Simulation summary

CdCu$_4$S$_5$ (#160); PET-OMAD-S (machine-learned potential); min. optical phonon freq. at Γ (imag. as negative): 33.49 cm^-1
Hf3Sn3N8 (R-3m), +2% biaxial strain in the (11-20) plane; PET-MAD-S 1.6 (machine-learned potential); average volume per atom: 13.5 Å3/atom
Cu2AlGaO4 (P-3m1); DFT (PBEsol); G$_{Hill}$: 70.36 GPa; VRH-averaged elastic modulus E: 186.0 GPa; c$_{11}$: 266.8 GPa; c$_{12}$: 83.43 GPa; c$_{13}$: 102.5 GPa
Ba$_2$PCl (#166), +3% uniaxial strain parallel to [1$\bar{1}$00]; DFT-LDA (remark: doubtful); ε(0): 17.9
MgCdGa (#119); DFT (PBEsol) (remark: doubtful); unit cell dimension a: 4.823 Å; c lattice constant: 5.871 Å; mean distance between the gallium site and the 6 closest atoms: 2.860 Å
γ-GaSe, ε$_{biax}$ = +3% in the (0001) plane; PET-OMat-S+D3(BJ) (machine-learned potential); strain energy E$_s$: 14.12 meV per atom; average in-plane stress (tensile positive): 2.943 GPa
BaPbHf2O6 (I-42m); DFT (PBE) (remark: doubtful); electron band mass: 0.43 m_e
Pb$_9$Si$_7$ (#8); DFT (r2SCAN); mean distance between the lead site and the 4 closest atoms: 2.788 Å
GaBP$_2$ (#156); DFT (PBEsol); average volume per atom: 15.6 Å3/atom
V$_3$Mn$_3$Ga$_2$N$_2$ (#115), ε$_{biax}$ = -1.5% in the (110) plane; vdW-DF-cx; density of states N(E) averaged over approximately E$_F$ ± 0.2 eV: 0.846 states/eV per atom; spin polarization P close to the Fermi level: -3.39 %; maximum site-projected spin moment: 1.972 μ_B
NaLiS$_2$ (#194); PET-OMat-S (machine-learned potential); heat of formation: -0.84 eV per atom
BaSrHf2O6 (Fm-3m, cubic); HSE06@PBE; calculated band-gap energy: 5.38 eV
α-MoSi$_2$ (#139), at a pressure of 6 GPa; LAK; density of states N(E) averaged over approximately E$_F$ ± 0.2 eV: 0.063 states/eV per atom
In$_4$Ga$_2$P$_3$As$_3$ (#8); DFT (PBEsol); heat of formation: -0.23 eV per atom
MgSc$_2$C$_2$ (#187), ε$_{biax}$ = +1% in the (0001) plane; DFT-LDA; average volume per atom: 15.1 Å3/atom
WSe3 (P6/mmm); DFT (PBEsol); density of states N(E) averaged over approximately E$_F$ ± 0.4 eV: 0.710 states/eV per atom